formula, symmetry, case, method, remark, result
AgZnInTe3, Cm, -, "PET-MAD corrected by r²SCAN+rVV10, by classical dynamics", an upper limit, "log Dtr (or upper bound) for Ag in the ideal lattice at T = 600 K -8.26 log₁₀ of cm²/s; log₁₀ of the MD-simulated 600 K Ag ionic conductivity σ (defect-free lattice, DFT-corrected machine-learning potential, may be an upper limit) -4.08 S/cm"
Ca3Mg8Rh4, Fm-3m, -, DFT (r2SCAN), -, mean atomic volume 19.8 Å3/atom
TlBi15O8F32, P1, -, r²SCAN+rVV10, -, bulk modulus K 68 GPa
SnSiO3, P2/c, -, DFT (PBEsol), -, heat of formation -2.22 eV atom⁻¹
NaLaMgTeO6, P21, (11-1) face, DFT (r2SCAN), -, specific surface energy 1.16 J m⁻²
Fe2Ge, Pbcm, -, DFT (r2SCAN), -, heat of formation 0.04 eV atom⁻¹
W2N3, P63/mmc, -, DFT (r2SCAN), -, theoretical VBM–CBM gap 0.00 eV
GdTi4C2O4, P2/m, (101) face, DFT (r2SCAN), -, specific surface energy 1.44 J m⁻²
NaNbO3, P212121, F_O, "the study of a defect (r²SCAN, against HSE06's band edges)", -, defect formation energy at mid-gap under the most favorable growth conditions -1.58 eV
Pd2Pt4Au3, Immm, -, DFT (r2SCAN), -, heat of formation -0.03 eV atom⁻¹
Sr2NiPdB2N2, Pccm, -, DFT (r2SCAN), -, calculated density 5.80 g/cc; decomposition energy ΔEd (compound minus competing phases) 40 meV per atom; cohesive energy (E_coh) 5.18 eV atom⁻¹; D(EF) 0.09 per eV per atom
SrCa3Mn8O16, Pm, -, r²SCAN+U, -, maximum on-site magnetic moment 3.38 μB; net magnetization 0.00 T; energy change from FM to the most stable non-FM ordering -35 meV per magnetic atom